## Ni₂PdO₄ [No. 65]
r2SCAN+rVV10 results
remark: not the ground state; doubtful: the cell and its end members may not have kept one structure
mixing enthalpy with respect to Cmmm Ni₃O₄ and Cmmm Pd₃O₄: -171.0 meV/atom